Simulation summary

Sc2Y3, (001)-oriented film, thickness ≈ 8 Å, indexed as {11-21} in the underlying hexagonal cell, La substituted for the outermost Sc / PBEsol / mean distance to the nearest neighbour: 3.228 Å / height between the outermost atoms: 7.668 Å / distance from a replaced site to the nearest atom of the rest of the film: 3.190 Å
Au4Rh, (101)-oriented film, thickness ≈ 10 Å, indexed as {531} in the underlying cubic cell, Cu substituted for the outermost Au / PBEsol / mean distance to the nearest neighbour: 2.640 Å / height between the outermost atoms: 8.751 Å / distance from a replaced site to the nearest atom of the rest of the film: 2.518 Å
YScO3 [Pnma], (001) surface, 8.1 Å film / HSE06 / mean distance to the nearest neighbour: 2.089 Å / distance between the film's outermost nuclei: 7.059 Å / shortest distance between two atoms: 2.003 Å
Ag7Cu3 [P4mm], (110) facet, 6.0 Å thick film / r2SCAN / mean distance to the nearest neighbour: 2.676 Å / distance between the film's outermost nuclei: 4.180 Å / shortest distance between two atoms: 2.381 Å
CaSn2 [R-3m], (11-20) facet, 6.6 Å thick film / r2SCAN / mean distance to the nearest neighbour: 2.980 Å / distance between the film's outermost nuclei: 4.322 Å / shortest distance between two atoms: 2.839 Å
AgTe6Ti3 [R-3], (11-20) facet, 6.6 Å thick film / PBEsol / mean distance to the nearest neighbour: 2.675 Å / distance between the film's outermost nuclei: 5.813 Å / shortest distance between two atoms: 2.619 Å
CHf2N2Nb [I4mm], (110) facet, 11.2 Å thick film / r2SCAN / mean distance to the nearest neighbour: 2.192 Å / distance between the film's outermost nuclei: 9.234 Å / shortest distance between two atoms: 2.105 Å
ordered ZrS1.5Se0.5 [C2/m], isolated sheet, number of layers: 2 / HSE06+D3 / mean distance to the nearest neighbour: 2.568 Å / height between the outermost atoms: 9.549 Å / mean spacing of the layers: 6.304 Å
Ta5Mo2 [C2/m], (001) surface, 21.5 Å film / r2SCAN / mean distance to the nearest neighbour: 2.718 Å / distance between the film's outermost nuclei: 20.26 Å / shortest distance between two atoms: 2.581 Å
PPtS [P213], (001) facet, 8.7 Å thick film / r2SCAN / mean distance to the nearest neighbour: 2.224 Å / distance between the film's outermost nuclei: 7.165 Å / shortest distance between two atoms: 2.110 Å
PdTaTe2 [P21/c], isolated sheet, number of layers: 2 / r2SCAN+D3(BJ) / mean distance to the nearest neighbour: 2.689 Å / height between the outermost atoms: 12.16 Å / mean spacing of the layers: 7.353 Å
La2Rh2Zn, (001) film, about 12 Å thick (on the ordered crystal's own axes), with Pt for the outermost Rh / PBEsol / mean distance to the nearest neighbour: 2.672 Å / height between the outermost atoms: 10.67 Å / distance from a replaced site to the nearest atom of the rest of the film: 2.496 Å
As3Ba2Ta [Cmcm], (100) facet, 12.8 Å thick film / r2SCAN / mean distance to the nearest neighbour: 2.783 Å / distance between the film's outermost nuclei: 10.52 Å / shortest distance between two atoms: 2.490 Å
GaMnNi2 [I4/mmm], (100) facet, 3.7 Å thick film / PBEsol / mean distance to the nearest neighbour: 2.410 Å / distance between the film's outermost nuclei: 2.230 Å / shortest distance between two atoms: 2.407 Å
Ti5Si [Cmmm], (100) surface, 3.9 Å film / r2SCAN / mean distance to the nearest neighbour: 2.630 Å / distance between the film's outermost nuclei: 2.218 Å / shortest distance between two atoms: 2.569 Å
FeZn2 [Cmcm], (001) facet, 8.4 Å thick film / r2SCAN / mean distance to the nearest neighbour: 2.557 Å / distance between the film's outermost nuclei: 6.789 Å / shortest distance between two atoms: 2.441 Å
In2Pd3Zn [P4/mmm], (110) facet, 11.2 Å thick film / r2SCAN / mean distance to the nearest neighbour: 2.687 Å / distance between the film's outermost nuclei: 9.450 Å / shortest distance between two atoms: 2.584 Å
ilmenite-type ZnSnO3 [R-3], (10-11) surface, 13.1 Å film / HSE06 / mean distance to the nearest neighbour: 1.995 Å / distance between the film's outermost nuclei: 12.98 Å / shortest distance between two atoms: 1.893 Å
K2N2Cl, (010) film, about 8 Å thick (on the ordered crystal's own axes), with Cs for the outermost K / PBEsol / mean distance to the nearest neighbour: 2.179 Å / height between the outermost atoms: 6.728 Å / distance from a replaced site to the nearest atom of the rest of the film: 2.821 Å
TiNb3Ga2, (010) film, about 13 Å thick (on the ordered crystal's own axes), with Al for the outermost Ga / PBEsol / mean distance to the nearest neighbour: 2.751 Å / height between the outermost atoms: 10.78 Å / distance from a replaced site to the nearest atom of the rest of the film: 2.757 Å
AsLa4Te3 [R-3m], (10-10) facet, 3.8 Å thick film / r2SCAN / mean distance to the nearest neighbour: 3.044 Å / distance between the film's outermost nuclei: 5.405 Å / shortest distance between two atoms: 2.812 Å
Na3TaS4 [I-42m], (100) surface, 12.3 Å film / HSE06 / mean distance to the nearest neighbour: 2.425 Å / distance between the film's outermost nuclei: 11.56 Å / shortest distance between two atoms: 2.244 Å
S5SeTe2Zr4 [Pm], isolated sheet, number of layers: 1 / r2SCAN+D3(BJ) / mean distance to the nearest neighbour: 2.619 Å / height between the outermost atoms: 3.693 Å / lattice constant a: 3.773 Å / lattice constant b: 13.03 Å
Ga2Gd [P6/mmm], (11-20) facet, 8.4 Å thick film / PBEsol / mean distance to the nearest neighbour: 2.693 Å / distance between the film's outermost nuclei: 6.659 Å / shortest distance between two atoms: 2.448 Å